Computed values

| crystal | space group | case | method | remark | result |
|---|---|---|---|---|---|
| Ge(111), with one Br on each top Ge atom | - | etch step (*Ge)3GeBr + H2O(g) → (*Ge)2GeBr(OH) + *GeH (H2O breaking the Ge-Ge back bond), 1.25 nm² cell | rev-vdW-DF2//r²SCAN+rVV10 | r2SCAN+rVV10 missed its lab check on barriers | activation barrier (from the adsorbed state) 2.55 eV; transition-state energy (relative to the separated reactants) 2.43 eV; reverse barrier 1.09 eV; overall barrier (largest rise from any state to a later one) 2.55 eV |
| sapphire (Al₂O₃) | - | Be replacing Al (Be_Al), charge +1, spin 1, about C1 symmetry, nucleus: Al with 6 O at 1.83 to 1.99 Å, 1.87 Å from the atom with the most spin | DD-PBE0 on HSE06 geometries | the isotropic part lacks core polarization | isotropic ²⁷Al hyperfine coupling a -13.7 MHz; axial ²⁷Al hyperfine coupling b (A∥ = a + 2b) 0.69 MHz |
| hydroxylated (101) face of α-cristobalite (SiO₂) bearing 4.9 Q³ silanols per nm² | - | etch step (*NH)SiF2(CH3) + HF(g) + NH3(g) → *NH2 + NH3(g) + SiF3(CH3)(g) (HF breaking the last Si-N back bond, with NH3 as the proton's relay), lateral cell size: 1.63 nm² | transition-state theory on HSE06-D3(BJ)//r²SCAN+rVV10 | r2SCAN+rVV10 missed its lab check on barriers; a lower path may exist; a proton is already shared or passed in the adsorbed state; the products lie above the transition state | log10 of the rate constant of crossing the barrier in s⁻¹ (from the adsorbed state, 25 °C) 3.7; log10 of the rate constant of crossing the barrier in s⁻¹ (from the adsorbed state, 250 °C) 8.0; log10 of the rate constant of crossing the barrier in s⁻¹ (from the adsorbed state, 600 °C) 10.2 |
| F diffusion along the Σ13 (510)[001] symmetric tilt grain boundary in bcc W | - | - | PBEsol | the same calculation in r2SCAN missed its lab check | segregation energy from its most stable site in bulk W (negative if bound) -3.45 eV |
| AlN(0001) with 0.75 ML NH₂ and 0.25 ML NH₃ on top Al sites | - | one impact of a neutral 25 eV Ar atom, normal incidence, trajectory passing 0.88 Å from a H atom 0.5 Å above the top and 0.77 Å from a H atom 0.3 Å above the top, slab at 0 K, depth measured down from the host's highest atom, negative above it | r²SCAN molecular dynamics | the total energy wasn't well conserved; one trajectory, not a mean | kinetic energy of the projectile (at 110.2 fs) 0.75 eV; kinetic energy of the projectile (at 138.3 fs) 1.40 eV; kinetic energy of the projectile (at 159.3 fs) 2.18 eV; kinetic energy of the projectile (at 177.6 fs) 2.60 eV; kinetic energy of the projectile (at 195.2 fs) 2.64 eV |
| gaseous triplet RhH(CH3)Cl3 | - | - | ωB97X-D3(BJ) | a species has a lower, rearranged form; a species is a high-lying triplet, not what would really form | dipole moment 2.41 D |
| Cl-terminated Si₀.₅Ge₀.₅(100)-(2×1) (one Cl per dimer atom) | - | O atom (bonded to O, and to Si of the surface; O-O 1.51 Å, O-surface Si 1.66 Å) of intact adsorbed O2, surface concentration Γ = 0.82 nm⁻² | PBEsol ΔSCF on r²SCAN+rVV10 geometries | not checked against measurements; one random arrangement of the alloy; at best metastable, as a reacted form is lower; a bond of the surface opens; less sure, as electrons probably drifted into a level that the hole pulls down | core-level O 1s binding-energy shift (relative to O bonded to 2 H in gaseous H2O) -2.32 eV |
| the reaction Ni(dmap)2* → Ni(CH3N(CH3)CH2C(CH3)O)(dmap)* + H* on Ni/Si-terminated NiSi(111) precovered with 2.6 N(CH3)2 per nm² | - | 1.54 nm² cell, dmap: 1-dimethylamino-2-propoxide | r²SCAN+rVV10//rev-vdW-DF2 | the same calculation in rev-vdW-DF2 missed its lab check on clean surfaces' barriers; the layer rearranges into a higher form than its reference, and a lower one may exist; a lower path, on which other bonds change too, may exist; any barrier to entering the layer is left out | energy of the transition state relative to the gas-phase reactant -0.80 eV |
| polar orthorhombic (Pca21) Hf0.75Zr0.25O2 with Ga on 12.5% of the cation sites and compensating vacancies on 3.12% of the O sites | - | stress-free, one quasi-random Hf21Zr7Ga4O62 cell | HSE06 on r²SCAN+rVV10 geometries | not checked against measurements | theoretical band gap (counting any defect levels) 5.5 eV |
| Pt monomer on Ir(110) | - | - | r²SCAN+rVV10 | this method missed its lab check on barriers; the program warned about an electronic state; the slab's magnetism may be an artefact | hopping diffusion barrier in the easiest direction 0.892 eV; hopping diffusion barrier in the second easiest direction 1.445 eV; barrier for exchange with a surface atom 1.188 eV |
| gas-phase protolysis Nb(N(CH3)2)5 + CH3CH(CH3)OH → Nb(CH3CH(CH3)O)(N(CH3)2)4 + HN(CH3)2 | - | - | ωB97X-D3(BJ) | - | Nb-N distance (reacting bond in the first reactant) 2.03 Å; Nb-N Mayer bond order (reacting bond in the first reactant) 0.93; Hirshfeld charge on the Nb in the first reactant 0.85 e; H-O distance (reacting bond in the second reactant) 0.96 Å; H-O Mayer bond order (reacting bond in the second reactant) 0.98 |
| CuAu-I ordered In₀.₅Ga₀.₅As | - | complex of Sn replacing In and C replacing As (Sn_In–C_As), In and Ga in alternate (001) planes (the real alloy is mostly random), charge 0, Cs symmetry, local vibrational mode: the 3rd highest of 3, mainly a stretch of In-C | r²SCAN | - | share of the mode's kinetic energy (on the defect's C) 0.96; share of the mode's kinetic energy (on an In 2.28 Å from the defect's C) 0.02; angle of the motion from the c axis (for the defect's C) 55 degrees |
| a Ge dangling bond (backed by three Ge) with added H near the interface of GeO2 on Ge(001) | - | 0.8 Å into the Ge from interface 1 | HSE06 | one site in one model; a lower structure may be missing; not checked against measurements | binding energy (positive if bound) relative to interstitial H 6.3 Å into the Ge (Fermi level at the VBM of Ge) 2.04 eV; binding energy (positive if bound) relative to interstitial H 6.3 Å into the Ge (Fermi level at mid-gap of Ge) 2.09 eV; binding energy (positive if bound) relative to interstitial H 6.3 Å into the Ge (Fermi level at the CBM of Ge) 1.42 eV |
| 4H-SiC | P63mc | Sc on Si's site next to interstitial C, on the quasi-cubic site of Si, net spin 0 μB at charge -1 and 1 μB at charge -2 | HISS | such values missed their lab check | vertical emission energy if radiative (electron capture at charge -1) 0.11 eV; vertical photoionization energy (electron release from charge -2) 1.16 eV; vertical emission energy if radiative (hole capture at charge -2) 2.52 eV; vertical photoionization energy (hole release from charge -1) 3.58 eV |
| amorphous In-Ga-Zn-O (In:Ga:Zn = 4:1:1) | - | O atom (bonded to 2 In, 1 Ga and 1 Zn; 3.92 Å from the defect) at interstitial H (charge +1; as a hydroxyl; nearest metals Ga at 2.7 Å, In at 2.7 Å, In at 2.8 Å, In at 2.9 Å and In at 3.0 Å) | HSE06 on r²SCAN geometries | such values missed their lab check; a learned potential made the glass; includes a lasting rearrangement of the glass | quadrupole coupling C_Q of ¹⁷O 3.12 MHz |
| a single Bi adatom at an A step (with a square microfacet) of Cu(111) | - | - | r²SCAN+rVV10 | this method missed its lab check on barriers | hopping barrier on the upper terrace 0.046 eV; hopping barrier along the step's foot 0.258 eV; barrier for descending the step by a hop, from its upper edge 0.623 eV; Ehrlich-Schwoebel barrier by a hop (descent saddle less terrace saddle) 0.504 eV; barrier for descending the step by exchange, from its upper edge 0.231 eV; Ehrlich-Schwoebel barrier by exchange (descent saddle less terrace saddle) 0.112 eV |